Au3In2 (space group P-3m1, trigonal), (10-11)-oriented surface by r2SCAN+rVV10 -> surface energy 1.10 J/m²
Hf2O (space group Pnnm, orthorhombic), (111)-oriented surface by DFT-r2SCAN -> surface energy 1.89 J/m²
MgSi2 (space group P4332, cubic), (221)-oriented surface by DFT-r2SCAN (remark: perhaps lowered by a distortion) -> surface energy 0.40 J/m²
BiGaTe (space group Pnma, orthorhombic), (101)-oriented surface by r2SCAN+rVV10 -> surface energy 0.44 J/m²